Crystal  System  Functional  Remark  log₁₀ of the reaction probability per gas-surface collision at 300 °C, without blocking by the layer
the reaction CH3OH* → CH3O* + H* on Mo(110) precovered with 10.7 F per nm²  1.12 nm² cell  harmonic transition-state theory on r²SCAN+rVV10//rev-vdW-DF2  the same calculation in rev-vdW-DF2 missed its lab check on clean surfaces' barriers; the layer has a lower arrangement that the search missed; the barrier may be too high, as the path starts above the reactants' lowest state; counts from the reactant's rearranged layer; the top may be too high, as its layer is in a higher form than the reactant's; any barrier to entering the layer is left out  0.0
reaction AlH3(N(CH3)3)* → AlH3* + N(CH3)3* on Al-terminated θ-CuAl2(001) precovered with 8.2 Cl per nm²  surface cell area 1.46 nm²  harmonic transition-state theory on RPBE//rev-vdW-DF2  the surface itself rearranges; any barrier to entering the layer is left out; no saddle, and the path may rise further; may be too fast, as any rise to the separated fragments isn't counted  -6.4
reaction Rh(acac)(cod)* → Rh(CH3C(O)CHC(CH2)O)(cod)* + H* on Rh(111) precovered with 5.1 H per nm²  1.57 nm² cell, acac: acetylacetonate, cod: 1,5-cyclooctadiene  harmonic transition-state theory on rev-vdW-DF2  this method missed its lab check on clean surfaces' barriers; any barrier to entering the layer is left out; may be too fast, as any rise to the separated fragments isn't counted  0.0
reaction Ru(chd)(CO)3* → Ru(chd)(CO)2* + CO* on Ru(0001) precovered with 10.1 H per nm²  1.59 nm² cell, chd: 1,3-cyclohexadiene  harmonic transition-state theory on optB88-vdW//rev-vdW-DF2  the same calculation in rev-vdW-DF2 missed its lab check on clean surfaces' barriers; the search may have missed a lower arrangement of the layer; no saddle was found on the path; may be too fast, as any rise to the separated fragments isn't counted  0.0
splitting of surface-bound SiH₄ into adsorbed SiH₃ and one hydrogen adatom on the silicon-terminated (112) face of tetragonal MoSi₂ precovered with 14.5 fluorine atoms per square nanometer  surface cell area 1.24 nm²  harmonic transition-state theory on RPBE//rev-vdW-DF2  the layer has a lower arrangement that the search missed; the barrier may be too high, as the path starts above the reactants' lowest state; the saddle has no imaginary mode on a rigid slab; the surface itself rearranges; the layer rearranges into a higher form than its reference, and a lower one may exist; may include a further rebuilding of the surface  -22.1
hydrogen transfer to the surface (SiH₂Cl₂* → SiHCl₂* + H*) on Si-terminated C54-TiSi₂(111) with an initial Br adatom density of 8.8 nm⁻²  surface cell area 1.36 nm²  harmonic transition-state theory on optB88-vdW//rev-vdW-DF2  the same calculation in rev-vdW-DF2 missed its lab check on clean surfaces' barriers; the layer has a lower arrangement that the search missed; the surface itself rearranges; counts from the reactant's rearranged layer; the top may be too high, as its layer is in a higher form than the reactant's; the search may have missed a lower arrangement of the layer; may include a further rebuilding of the surface; the layer is metastable  -16.8